amorphous Al₂O₃ surface at a coverage of 7.2 OH per nm², surface O atom (bonded to H and Al, and to Al of the adsorbate; level with the adsorbate-free surface's top heavy atom) beside intact adsorbed AlMe2(OiPr), coverage 0.90 per nm² by r2SCAN ΔSCF on r2SCAN+rVV10 geometries (remark: its lab check passed, but had no case like this; one small patch, and a learned potential made the glass; the surface is metastable, as it has a lower form; a bond of the surface opens) -> O 1s XPS peak position on a binding-energy scale zeroed at the adsorbate-free surface's vacuum level and calibrated with one measured line 538.30 eV, ΔBE(O 1s) vs. the substrate peak 2.27 eV, initial-state component of the O 1s binding energy shift with respect to the substrate line 1.36 eV, final-state term of ΔEB(O 1s) relative to the substrate peak 0.91 eV
amorphous SiO₂ surface at a coverage of 4.1 OH per nm², surface O atom (bonded to Si, and to Xe of the adsorbate; accepting an H bond from O; 0.7 Å below the adsorbate-free surface's top heavy atom) beside reacted XeF2 (split into FXe (on O) and F (on Si)), coverage 0.69 per nm² by HSE06 ΔSCF on r2SCAN+rVV10 geometries (remark: its lab check passed, but had no case like this; one small patch, and a learned potential made the glass; the surface is metastable, as it has a lower form; other products may be lower) -> O 1s XPS peak position on a binding-energy scale zeroed at the adsorbate-free surface's vacuum level and calibrated with one measured line 537.26 eV, ΔBE(O 1s) vs. the substrate peak -0.91 eV
hydroxylated m-HfO₂(1̄11) with terminal and bridging OH coverages of 2.3 and 2.3 nm⁻², O atom (in C9H21HfO3; bonded to C and Hf, and to Hf of the surface; one of 2 alike) of the adsorbed product of the step O-H* + Hf(OiPr)4 → O-Hf(OiPr)3* + iPrOH, coverage 0.76 per nm² by HSE06 ΔSCF on r2SCAN+rVV10 geometries (remark: its lab check passed, but had no case like this; the product may have lower forms) -> O 1s XPS peak position on a binding-energy scale zeroed at the adsorbate-free surface's vacuum level and calibrated with one measured line 536.62 eV, ΔBE(O 1s) vs. the substrate peak 1.43 eV